Calculated properties

[r2SCAN+rVV10 with independent particles and HSE06's gap] CsBrCl4 (P-1, no. 2): IPA optical dielectric constant = 3.84, Abbe number (νd) = 12.6, polarization anisotropy of the absorption onset = 3.91 eV, linear absorption coefficient at a wavelength of 589 nm = 0.00 per μm
[r2SCAN with independent particles and HSE06's gap] HgNbO3 (P21/c, no. 14): IPA optical dielectric constant = 5.72, Abbe number (νd) = 12.3, polarization anisotropy of the absorption onset = 0.21 eV, theoretical maximum solar cell efficiency for a film 500 nm thick = 2.0 %, linear absorption coefficient at a wavelength of 589 nm = 0.00 per μm
[r2SCAN+rVV10 with independent particles and HSE06's gap] Cs2SnO2 (P212121, no. 19): IPA optical dielectric constant = 3.93, Abbe number (νd) = 8.7, polarization anisotropy of the absorption onset = 0.21 eV, theoretical maximum solar cell efficiency for a film 500 nm thick = 6.0 %, linear absorption coefficient at a wavelength of 589 nm = 0.00 per μm
[r2SCAN+rVV10 with independent particles and HSE06's gap] Ca2GeS4 (Pnma, no. 62): IPA optical dielectric constant = 4.45, Abbe number (νd) = 20.6, polarization anisotropy of the absorption onset = 0.17 eV, linear absorption coefficient at a wavelength of 589 nm = 0.00 per μm
[r2SCAN+rVV10 with independent particles and HSE06's gap] KInTe2 (I4/mcm, no. 140): IPA optical dielectric constant = 6.98, polarization anisotropy of the absorption onset = 0.17 eV, theoretical maximum solar cell efficiency for a film 500 nm thick = 8.1 %, linear absorption coefficient at a wavelength of 589 nm = 0.00 per μm
[r2SCAN+rVV10 with independent particles and HSE06's gap] CsNa2Cu3As2 (R-3m): IPA optical dielectric constant = 9.39, polarization anisotropy of the absorption onset = 1.11 eV, theoretical maximum solar cell efficiency for a film 500 nm thick = 31.3 %, linear absorption coefficient at a wavelength of 589 nm = 30.88 per μm
[r2SCAN with independent particles and r2SCAN's gap] MgGeP2 (P-4m2, no. 115): IPA optical dielectric constant = 9.38, polarization anisotropy of the absorption onset = 0.44 eV
[r2SCAN+rVV10 with independent particles and r2SCAN+rVV10's gap] Na2LiP (Cmcm, no. 63): IPA optical dielectric constant = 7.01, polarization anisotropy of the absorption onset = 0.19 eV
[r2SCAN+rVV10 with independent particles and HSE06's gap] AgAlSn2P4 (I-4, no. 82): IPA optical dielectric constant = 10.77, polarization anisotropy of the absorption onset = 0.18 eV, linear absorption coefficient at a wavelength of 589 nm = 11.81 per μm
[r2SCAN with independent particles and HSE06's gap] LiMg2TcN4 (Pnma, no. 62): IPA optical dielectric constant = 5.73, Abbe number (νd) = 9.1, polarization anisotropy of the absorption onset = 0.03 eV, theoretical maximum solar cell efficiency for a film 500 nm thick = 3.6 %, linear absorption coefficient at a wavelength of 589 nm = 0.00 per μm
[r2SCAN with independent particles and HSE06's gap] Hg2Mo2O7 (P-1): IPA optical dielectric constant = 5.79, polarization anisotropy of the absorption onset = 0.50 eV, theoretical maximum solar cell efficiency for a film 500 nm thick = 4.6 %, linear absorption coefficient at a wavelength of 589 nm = 0.00 per μm
[r2SCAN+rVV10 with independent particles and r2SCAN+rVV10's gap] KAgTe (P4/nmm): IPA optical dielectric constant = 6.69, polarization anisotropy of the absorption onset = 0.44 eV